Computed values

Formula & Space group & Case & Functional & Remark & Result & observed \\
\hline
Mo$_4$S$_3$Se$_4$Te & Cm & +1.6% [010] uniaxial strain & r2SCAN+D3(BJ) & - & average electron effective mass 0.66 m0 & - \\
LaLi$_2$In & Fm$\bar{3}$m & under 2 GPa & RPBE+D3 & - & minimum optical phonon frequency ω$_{min}$ at the Γ point (imaginary modes negative) 95.41 cm-1 & - \\
Mg2CdCaO4 & Cm & - & PW91 & - & harmonic mean of the directional hole effective masses 2.579 m0 & - \\
NbVN$_2$ & Pmm2 & biaxial ε$_∥$ = -0.8%, (001) plane & r²SCAN & - & minimum optical phonon frequency ω$_{min}$ at the Γ point (imaginary modes negative) 262.3 cm-1 & - \\
InAl$_5$Sb$_6$ & C222 & +3.6% [100] uniaxial strain & GGA-PBEsol & - & calculated band gap E$_g$ 0.92 eV & - \\
GaBP$_2$ & P$\bar{4}$m2 & using the AlBP$_2$ cell parameters & GGA-PBEsol & - & minimum optical phonon frequency ω$_{min}$ at the Γ point (imaginary modes negative) 165.1 cm-1 & - \\
CoPdSi$_2$ & P2$_1$ & - & PET-OMat-S (machine-learned potential) & - & enthalpy of formation -0.41 eV/atom & - \\
CdBi$_2$O$_6$ & P4$_2$/mnm & - & GGA-PBE & - & calculated band gap E$_g$ 0.00 eV & - \\
Ni$_6$Ag$_2$BiSb & Pmm2 & - & GGA-PBEsol & - & cell volume per atom 15.1 Å³/atom & - \\
rock-salt GeC & Fm-3m & - & DFT-LDA & doubtful: it includes the strain energy of another functional's geometry & energy relative to the P63mc phase 808.8 meV atom⁻¹ & - \\
Fe$_2$CoPd & R3m & - & EAM (force field) & - & minimum optical phonon frequency ω$_{min}$ at the Γ point (imaginary modes negative) 72.92 cm-1 & - \\
Sn$_2$Ge$_2$SeTe$_3$ & Cm & +1.5% [001] uniaxial strain & r²SCAN & - & lattice parameter a 14.36 Å; b lattice parameter 4.270 Å; cell length c 7.954 Å; theoretical density 5.903 g/cc; ⟨d$_{NN}$⟩ 2.823 Å; shortest Ge nearest-neighbour distance 2.808 Å & - \\
LuBiAl$_2$O$_6$ & R3 & - & GGA-PBE & - & lattice parameter a 5.342 Å; cell length c 13.20 Å; theoretical density 8.153 g/cc; ⟨d$_{NN}$⟩ 1.986 Å; shortest Al nearest-neighbour distance 1.890 Å; distance from aluminum to the furthest atom in its first coordination sphere 1.984 Å & - \\
HfZrO4 & I-4m2 & on the lattice of HfTiO4 & GW (G0W0 from PBE) & - & calculated minimum vertical band gap 6.273 eV & - \\
NbMoSe$_4$ & - & 2D sheet, both in-plane lattice constants changed by +2.25% & GGA-PBE & - & electron work function 5.55 eV & - \\
PtPdSi & F$\bar{4}$3m & - & r2SCAN+rVV10 & doubtful: it includes the strain energy of another functional's geometry & enthalpy of formation -0.71 eV/atom & - \\
Sc2Pd3Al3 & P-4m2 & +1.5% biaxial strain in the (001) plane & MACE-MPA-0 (machine-learned potential) & - & cell volume per atom 16.8 Å³/atom & - \\
TiMoN$_2$ & P$\bar{6}$ & -1% [11$\bar{2}$0] uniaxial strain & GGA-PBE & doubtful & DOS within ~0.4 eV of E$_F$ 0.237 states/eV per atom & - \\
ScCuF4 & R-3m & - & PW91 & doubtful & harmonic mean of the directional hole effective masses 6.419 m0 & - \\
Zr$_3$HfO$_8$ & Pmm2 & +2% [001] uniaxial strain & PET-MAD-S 1.6 (machine-learned potential) & - & energy difference ΔE with respect to the unstrained lattice 3.780 meV atom⁻¹; σ$_{uniaxial}$ (tensile > 0) 5.256 GPa & - \\
Y$_2$SrTiO$_6$ & R32 & - & r²SCAN & - & average electron effective mass 1.17 m0 & - \\
Cd5S3Se2 & R3m & -1% biaxial strain in the (0001) plane & r²SCAN & - & lattice parameter a 4.184 Å; cell length c 52.30 Å; theoretical density 5.128 g/cc; ⟨d$_{NN}$⟩ 2.558 Å; shortest Cd nearest-neighbour distance 2.537 Å; distance from cadmium to the furthest atom in its first coordination sphere 2.649 Å & - \\
NaBiTi$_2$O$_6$ & P4/mmm & - & rSCAN & - & calculated band gap E$_g$ 2.39 eV & Na0.5Bi0.5TiO3 (alloy, R3c): optical gap 3.03 eV (ceramic, direct-gap Tauc extrapolation, UV-visible Tauc plot) \\
Sn$_2$GeSi & Pmm2 & biaxial ε$_∥$ = +1%, (001) plane & DFT-LDA & - & distance from tin to the furthest atom in its first coordination sphere 2.743 Å; ε$_{zz}$ (z normal to the (001) plane) -0.933 % & - \\